{"compound": "Hf₃P₄", "space_group": "I-43d, no. 220", "method": "PBE", "remark": "doubtful: it includes the strain energy of another functional's geometry", "formation energy [eV/atom]": -1.0}
{"compound": "aluminum nitride (AlN)", "space_group": "F-43m, no. 216", "measured": "band gap 5.34 eV (zincblende)", "method": "HSE06@PBE", "calculated E_g [eV]": 4.6}
{"compound": "Sn7Si9", "space_group": "R3m", "system": "-1.5% biaxial strain in the (0001) plane", "method": "PBEsol", "average volume per atom [A^3/atom]": 25}
{"compound": "In₄Ga₃As₇", "space_group": "R3m, no. 160", "method": "MACE-MPA-0 (machine-learned potential)", "formation energy [eV/atom]": -0.3}
{"compound": "SnGeSi₄P₈", "space_group": "Pm, no. 6", "method": "PBE", "average volume per atom [A^3/atom]": 22}
{"compound": "InSbSe₂", "space_group": "I4/mcm, no. 140", "method": "MACE-MPA-0 (machine-learned potential)", "formation energy [eV/atom]": -0.1}
{"compound": "hafnium titanate (HfTiO₄)", "space_group": "P-4m2, no. 115", "system": "6 GPa", "method": "r2SCAN", "remark": "doubtful", "m_h* (harmonic average over directions) [m0]": 1.179}
{"compound": "Ti₂GaAl", "space_group": "Pmm2, no. 25", "method": "LDA", "length of lattice vector a [Å]": 2.763, "unit-cell parameter b [Å]": 5.519, "unit cell dimension c [Å]": 11.80, "D_calc [g/cc]": 5.328, "mean nearest-neighbour distance [Å]": 2.748, "minimum distance from Ti to its nearest neighbors [Å]": 2.739}